DFT results

| Compound | Space group | Case | Method | Remark | Result |
|---|---|---|---|---|---|
| InS | - | indium-site germanium (GeIn) in a sheet, substitution level 1/18 | HSE06 | - | computed largest spacing between adjacent energy levels near the Fermi level 1.685 eV; maximum site-projected spin moment 0.119 μB |
| Cu2SiTe3 | Cm | - | BLYP | - | D(E) averaged from about 0.4 eV below to about 0.4 eV above E_F 0.271 states/eV per atom |
| Fe3B2 | P4/mbm, tetragonal | iron-site manganese (MnFe) (4-fold site), substitution level 1/24 | r2SCAN | - | unit-cell parameter a 5.531 Å; unit cell dimension c 2.898 Å; average nearest-neighbor distance at the 4-coordinate dopant site 2.220 Å; per-atom volume change ΔV/V_0 0.290 % |
| Ta3W3Mo2 | P-1, triclinic | neutral antisite molybdenum on the tantalum sublattice (MoTa) (next to 2 Mo and 6 W), 32-atom cell, μ_i = μ_i(pure element) | optB88-vdW | doubtful: it includes the strain energy of another functional's geometry | defect formation enthalpy ΔH_f 0.15 eV |
| CaB2H8 | P4_2/m, tetragonal | neutral lithium interstitial (Li(i)), 44-atom cell, μ_i = μ_i(pure element) | LDA | doubtful: it includes the strain energy of another functional's geometry | defect formation enthalpy ΔH_f 0.48 eV |
| HfSn3S2Se6 | Pm | Te substituting for S (next to 3 Sn), 1 in 8 | r2SCAN+D3(BJ) | - | unit-cell parameter a 6.576 Å; unit-cell parameter b 3.781 Å; unit cell dimension c 12.44 Å; average nearest-neighbor distance at the 3-coordinate dopant site 2.894 Å; per-atom volume change ΔV/V_0 1.298 % |
| Zr4Co | Ibam, orthorhombic | (010) facet, 12.6 Å thick film | HSE12s | - | D(E) averaged from about 0.2 eV below to about 0.2 eV above E_F 0.811 states/eV per atom |
| orthorhombic LaFeO3 | Pnma | - | PBEsol+DMFT | - | largest screened d-shell local moment in the paramagnetic phase 4.651 μB; max. instantaneous d moment 4.682 μB |
| InGa3PAs3 | Pmm2 | Si substituting for Ga (next to 3 As and 1 P), 1 in 12 | HSE06 | doubtful | substitution energy E_sub 1.93 eV |
| LaNiGa3 | I4mm, tetragonal | lanthanum-site yttrium (YLa), substitution level 1/5 | BEEF-vdW | - | D(E) averaged from about 0.4 eV below to about 0.4 eV above E_F 0.506 states/eV per atom |
| Rh2NiAl3 | P4/mmm | (110) surface, 8.4 Å film | r2SCAN | - | surface energy 1.85 J/m2 |
| Y2Pd9Te | P4/mmm, tetragonal | yttrium-site zirconium (ZrY), substitution level 1/4 | PBEsol | - | D(E) averaged from about 0.4 eV below to about 0.4 eV above E_F 0.498 states/eV per atom |
| BeCu2SiSe4 | I-42m | As substituting for Se, 12.5% As | r2SCAN+D3(BJ) | - | computed largest spacing between adjacent energy levels near the Fermi level 0.597 eV; computed energy gap between occupied and unoccupied states 0.000 eV |
| Hf2TiSiGe | Cm, monoclinic | - | MACE-MPA-0 (machine-learned potential) | - | transverse acoustic velocity v_T in polycrystalline form 2.718 km/s; elastic Debye temperature θ_D 345.9 K |
| ZrNb2C2 | - | (100) surface slab, film thickness ~10 Å, plane indexed on the ordered lattice | PBEsol | - | D(E) averaged from about 0.2 eV below to about 0.2 eV above E_F 0.447 states/eV per atom |
| CaPtGa | P-6m2 | (11-20) surface, 6.4 Å film | r2SCAN+SOC | - | work function 3.56 eV |
| FeAl5 | I4/mcm | neutral Al vacancy (2-fold site), 24-atom cell, Al-rich | PBEsol | - | defect formation enthalpy ΔH_f 2.08 eV |
| Ta5W2 | R-3m, rhombohedral | (0001) facet, 6.5 Å thick film | PBEsol | - | D(E) averaged from about 0.2 eV below to about 0.2 eV above E_F 1.433 states/eV per atom |
| Ga8PAs4Sb3 | R3m | neutral Sb vacancy (site 2 of 3), 48-atom cell | PBEsol | doubtful | net spin magnetic moment per cell 0.365 μB; maximum site-projected spin moment 0.035 μB |
| SrCu2O3 | Cmmm, orthorhombic | oxygen-site selenium (SeO) (6-fold site), substitution level 1/18 | r2SCAN | - | substitution energy E_sub 3.89 eV |
| Pt3Cu5 | R-3m | Ga substituting for Pt, 1 in 12 | HSE12s | - | D(E) averaged from about 0.4 eV below to about 0.4 eV above E_F 0.301 states/eV per atom |
| ordered Ba0.5Sr0.5Mg2 | F-43m, cubic | neutral native strontium interstitial (Sr(i)), 24-atom cell, μ_i = μ_i(pure element) | SCAN+rVV10 | doubtful: it includes the strain energy of another functional's geometry | defect formation enthalpy ΔH_f 2.22 eV |
| HfSn3S7Se | R3m, rhombohedral | neutral sulfur vacancy (VS) (site 1 of 3), 24-atom cell, μ_i = μ_i(pure element) | MACE-MPA-0+D3(BJ) (machine-learned potential) | - | defect formation enthalpy ΔH_f 1.92 eV |
| Hg5S2Se3 | Cm | - | PET-MAD-S 1.6 (machine-learned potential) | - | formation energy -0.24 eV/atom |